Simulation summary

ωB97X-D3(BJ) predicts that an intermediate of the gas-phase ligand exchange NbF5 + BH3 → NbHF4 + BH2F (singlet, with both the old and the new bonds) has an entropy minus the summed entropies of the isolated reactants, all at 1 bar and 298 K of -142.0 J/(mol K), a Nb–B distance for the extra bond between the two reactants of 2.60 angstrom, a Nb–B Mayer BO (additional inter-reactant bond) of 0.20 and a Σq_Hirshfeld (atoms of reactant 1) of 0.14 e.
r2SCAN+rVV10 predicts that the reaction O-H* + HfCp(OMe)3 → O-Hf(C5H5)(OMe)2* + MeOH (HfCp(OMe)3 = (cyclopentadienyl)trimethoxohafnium) on monoclinic ZrO2(-111), hydroxylated (4.5 bridging OH per nm²) (in-plane cell area 1.33 nm²) has a product-state length of the newly formed Hf–O bond of 1.93 angstrom.
HSE06 on r2SCAN geometries gives a Ga atom (bonded to 4 O; 3.16 Å from the defect) at interstitial H (charge -1; as a hydroxyl; nearest metals Ga at 2.4 Å, Zn at 2.8 Å, In at 2.9 Å, Ga at 3.0 Å and Ga at 3.2 Å) in low-density non-crystalline InGaZnO4 (mass density 5.24 g/cm³) (remark: such values missed their lab check; a learned potential made the glass; it may ionize in a larger cell; metals trap two of the electrons, and in HSE06 such forms are almost never as stable as charge +1; includes a lasting rearrangement of the glass) a quadrupole interaction constant C_Q of the ⁷¹Ga nucleus of 15.8 MHz.
rev-vdW-DF2 predicts that the band of the symmetric N-C stretch of CH3 bonded to N (mixed with the rock of CH3 bonded to N; one mode per cell) at the reacting site after the step O-H* + SiMe2(NMe2)2 → O-SiMe2(NMe2)* + HNMe2 on hydroxylated monoclinic HfO2(-111) slab carrying 2.3 bridging and 2.3 terminal OH groups per square nanometer (1.3 nm² per periodic cell) (remark: the product may have lower forms) has an average length of the stretching bonds of 1.491 angstrom.